Computed values

formula	space group	system	method	remark	result
InAl₄As₄Sb	I4̄m2	on the lattice of GaAl4As4Sb	PBEsol	-	Debye characteristic temperature from elastic data 316.7 K
La4SnTe4	C2/m	-	PBEsol	-	mean atomic volume 37 A^3/atom
Ni₃InSn₂	P6/mmm	-	WC	-	density of electronic states g(E) within roughly 0.2 eV on either side of the Fermi level 0.359 states/eV per atom
SrVSbO₆	P1̄	P-1 order with 33% unlike pairs	r2SCAN	-	median optical excitation energy 7.155 eV; ΔE relative to the Cm configuration -44.73 meV per atom
NaAgC₂	P4₂/mmc	-	PET-OMAD-S (machine-learned potential)	-	formation enthalpy 0.6 eV atom⁻¹
AmI₃	P6₃/m	-	r2SCAN	doubtful; without LO-TO splitting	highest phonon wavenumber at q = 0 (without LO–TO splitting) 104 cm-1
Sr₂Al₃GaSe₈	Pm	-	MACE-MPA-0 (machine-learned potential)	-	mean atomic volume 28 A^3/atom
NbMo₈	I4/mmm	-	MACE-MPA-0 (machine-learned potential)	-	elastic stiffness coefficient c44 79.97 GPa; Hill-averaged Poisson ratio 0.342; longitudinal acoustic velocity (polycrystalline average) 6.713 km/s; speed of sound (shear waves, polycrystal) 3.294 km/s; Debye characteristic temperature from elastic data 437.4 K
MgCd4Zn3S8	P3m1	-1.6% uniaxial strain along [0001]	HSE06	-	calculated band-gap energy 2.5 eV
Ga₂SeTe₂	Imm2	+0.75% uniaxial strain along [100]	r2SCAN	doubtful	CBM effective mass 0.16 m0
YAu₄Cu₂	I4/mmm	-	PET-OMAD-S (machine-learned potential)	without LO-TO splitting	highest phonon wavenumber at q = 0 (without LO–TO splitting) 187 cm-1
HgInSb	C2/m	-	WC	-	mean atomic volume 26 A^3/atom
CrFe3S4	P-43m	-	LDA	doubtful: it includes the strain energy of another functional's geometry	formation enthalpy -0.7 eV atom⁻¹
Ga₂In₂As₃Sb	P3m1	-	PET-OMat-S (machine-learned potential)	-	formation enthalpy -0.2 eV atom⁻¹
BaCF	C2/m	+4.5% shear strain between [100] and [010]	mBJ	-	CBM effective mass 1.13 m0
MoNbV₂C₃	R3m	-	HSE12s	-	mean atomic volume 10 A^3/atom
InSeO₃F	P1̄	-	SevenNet-0 (machine-learned potential)	-	lowest zone-centre optic mode frequency (negative when imaginary) 54.47 cm-1
Li₄UO₅	I4/m	+2.25% biaxial strain in the (001) plane	N12	-	calculated direct gap Eg,dir 2.034 eV
Mg₆Se₅S	P6̄2m	-	PBEsol	-	hole effective mass (harmonic mean over directions) 0.431 m0
KMgBiBr6	P312	at 3 GPa	r2SCAN	-	mean atomic volume 31 A^3/atom
C₆H₆I₂N₂O	P1̄	-	HSE06+D3	doubtful	hole effective mass (harmonic mean over directions) 4.124 m0
Y2Fe3RuGe4	C222	-	MACE-MPA-0 (machine-learned potential)	without LO-TO splitting	highest phonon wavenumber at q = 0 (without LO–TO splitting) 229 cm-1
TiCr₂NbO₈	C222	at 6 GPa	PBEsol	-	mean atomic volume 11 A^3/atom
Nb₂Pt₂Se₅Te₃	P3m1	-	rVV10	-	density of electronic states g(E) within roughly 0.4 eV on either side of the Fermi level 0.502 states/eV per atom